Simulation summary

Compound & Case & Theory & Remark & Reaction energy for the conversion step [eV] \\
\hline
clean β-Ga$_{2}$O$_{3}$(010) & reaction Ga* + SnCl4(g) → [1 Sn in Ga's place, with 1 Cl adsorbed]* + GaCl3(g) at a top Ga atom (originally bonded to 3 O), 1.37 nm^2 surface supercell & ωB97M-V//r2SCAN+rVV10 & not checked against measurements; the surface is metastable, as it has a lower form & -0.65 \\
unmodified ($\bar{1}$11) face of monoclinic-phase HfO$_{2}$ & reaction Hf* + SnCl4(g) → [1 Sn in Hf's place]* + HfCl4(g) at a top Hf atom (originally bonded to 6 O), 1.31 nm^2 surface supercell & ωB97M-V//r2SCAN+rVV10 & not checked against measurements & 2.02 \\
clean In$_{2}$O$_{3}$(111) surface of the bixbyite phase & reaction In* + Ga(CH3)3(g) → [1 Ga in In's place]* + In(CH3)3(g) at a top In atom (originally bonded to 5 O), 1.78 nm^2 surface supercell & ωB97M-V//r2SCAN+rVV10 & not checked against measurements & 0.61 \\
clean (100) surface of MgO & reaction Mg* + HfCl4(g) → [1 Hf in Mg's place, with 2 Cl adsorbed]* + MgCl2(g) at a top Mg atom (originally bonded to 5 O), 1.41 nm^2 surface supercell & r2SCAN+rVV10 & not checked against measurements & -1.12 \\
pristine α-Al$_{2}$O$_{3}$(0001) & reaction Al* + NbF5(g) → [1 Nb in Al's place, with 2 F adsorbed]* + AlF3(g) at a top Al atom (originally bonded to 3 O), 1.37 nm^2 surface supercell & r2SCAN+rVV10 & not checked against measurements & -1.76 \\
unmodified ($\bar{1}$11) face of monoclinic-phase ZrO$_{2}$ & reaction Zr* + NbCl5(g) → [1 Nb in Zr's place, with 1 Cl adsorbed]* + ZrCl4(g) at a top Zr atom (originally bonded to 6 O), 1.33 nm^2 surface supercell & HSE06-D3(BJ)//r2SCAN+rVV10 & not checked against measurements & -1.18 \\
bare rutile TiO2(110) & reaction Ti* + 2 BBr3(g) → [2 B in Ti's place, with 2 Br adsorbed]* + TiBr4(g) at a top Ti atom (originally bonded to 5 O), 1.15 nm² cell & HSE06-D3(BJ)//r2SCAN+rVV10 & not checked against measurements; sensitive to the slab's thickness & -3.67 \\
pristine wurtzite ZnO(10$\bar{1}$0) & reaction Zn* + TiF4(g) → [1 Ti in Zn's place, with 2 F adsorbed]* + ZnF2(g) at a top Zn atom (originally bonded to 3 O), 1.34 nm^2 surface supercell & HSE06-D3(BJ)//r2SCAN+rVV10 & not checked against measurements & -0.07 \\
clean Sc$_{2}$O$_{3}$(111) surface of the bixbyite phase & reaction Sc* + SiCl4(g) → [1 Si in Sc's place, with 1 Cl adsorbed]* + ScCl3(g) at a top Sc atom (originally bonded to 5 O), 1.67 nm^2 surface supercell & ωB97M-V//r2SCAN+rVV10 & not checked against measurements & -1.22 \\
clean Y$_{2}$O$_{3}$(111) surface of the bixbyite phase & reaction Y* + TiCl4(g) → [1 Ti in Y's place, with 1 Cl adsorbed]* + YCl3(g) at a top Y atom (originally bonded to 5 O), 1.94 nm^2 surface supercell & ωB97M-V//r2SCAN+rVV10 & not checked against measurements & -1.88 \\
uncovered (110) surface of SnO$_{2}$ in the rutile structure & reaction Sn* + HfCl4(g) → [1 Hf in Sn's place]* + SnCl4(g) at a top Sn atom (originally bonded to 5 O), 1.29 nm^2 surface supercell & HSE06-D3(BJ)//r2SCAN+rVV10 & not checked against measurements; sensitive to the slab's thickness & -1.18 \\
clean (01$\bar{1}$2) surface of Cr$_{2}$O$_{3}$ & reaction Cr* + SiCl4(g) → [1 Si in Cr's place, with 1 Cl adsorbed]* + CrCl3(g) at a top Cr atom (originally bonded to 5 O), 1.32 nm^2 surface supercell & HSE06-D3(BJ)//r2SCAN+rVV10 & not checked against measurements & 0.16 \\